{"formula": "Ge4PbC3", "sg": "#156", "case": "on the lattice of Ge4SnC3", "xc": "GFN1-xTB (tight binding)", "calculated Eg [eV]": 0.00}
{"formula": "ordered In0.8Al0.2N", "sg": "#44", "xc": "PET-MAD-S 1.6 (machine-learned potential)", "Hill shear modulus [GPa]": 65.80, "VRH-averaged elastic modulus E [GPa]": 172.0, "frequency of the highest optical mode at Γ in the computed cell [cm-1]": 684.4, "ν_VRH": 0.307, "empirical-model Hv [GPa]": 9.936, "longitudinal wave velocity of the polycrystalline aggregate [km/s]": 6.072}
{"formula": "Bi2LaO4Br", "sg": "#123", "xc": "PBEsol", "calculated Eg [eV]": 1.06}
{"formula": "CaNb2O6 (calcium niobium oxide)", "sg": "#12", "case": "-0.5% biaxial strain in the (001) plane", "xc": "MACE-MPA-0 (machine-learned potential)", "elastic strain energy [meV/atom]": 0.445, "average of the two in-plane principal stresses (tension taken as positive) [GPa]": -0.997}
{"formula": "VS2 (vanadium sulfide)", "sg": "#166", "xc": "rVV10", "lowest ω_opt(Γ) (< 0 if imaginary) [cm-1]": 183.0}
{"formula": "Ba3BrCl5", "sg": "#38", "xc": "r2SCAN", "electron band mass [m0]": 0.63}
{"formula": "intermetallic BaPtGa", "sg": "#194", "case": "on the lattice of SrPtGa", "xc": "HSE06", "calculated Eg [eV]": 0.00}
{"formula": "ZnLiAsO4", "sg": "#82", "xc": "PBEsol", "electron band mass [m0]": 0.46}
{"formula": "Ag2LiSO4F", "sg": "#111", "xc": "TPSS", "electron band mass [m0]": 0.48}
{"formula": "HfAu2BaSe3S", "sg": "#1", "xc": "AM05", "remark": "doubtful: it includes the strain energy of another functional's geometry", "formation energy from the elements [eV/atom]": -0.97}
{"formula": "Mg2Sc3AlO8 (magnesium scandium aluminum oxide)", "sg": "#166", "xc": "PBEsol", "formation energy from the elements [eV/atom]": -3.24}
{"formula": "Mg2ZrN2 (magnesium zirconium nitride)", "sg": "#164", "case": "-1% uniaxial strain along [0001]", "xc": "r2SCAN", "calculated Eg [eV]": 0.00}
{"formula": "Lu2TiO5", "sg": "C2/c", "xc": "WC", "remark": "doubtful: it includes the strain energy of another functional's geometry", "formation energy from the elements [eV/atom]": -3.51}
{"formula": "Nb2Lu2S3O5", "sg": "#1", "xc": "r2SCAN", "D_calc [g/cm^3]": 6.293, "average nearest-neighbour interatomic distance [Å]": 2.083, "lattice parameter along the a axis [Å]": 5.354, "unit-cell parameter b [Å]": 6.022, "cell parameter along the c axis [Å]": 6.505, "mean shortest distance from O to any other atom [Å]": 1.929}
{"formula": "InGa3Sb4Se4", "sg": "Cm", "xc": "PET-OMAD-S+D3(BJ) (machine-learned potential)", "Hill shear modulus [GPa]": 14.10, "VRH-averaged elastic modulus E [GPa]": 36.18, "frequency of the highest optical mode at Γ in the computed cell [cm-1]": 259.5, "energy relative to the composition-weighted average of InSbSe and GaSbSe in their Pm forms [meV/atom]": 6.630, "ν_VRH": 0.283}
{"formula": "ordered HgAs1.25P0.75", "sg": "#1", "xc": "HSE06", "remark": "doubtful", "reciprocal of the direction-averaged inverse hole effective mass [m0]": 0.489}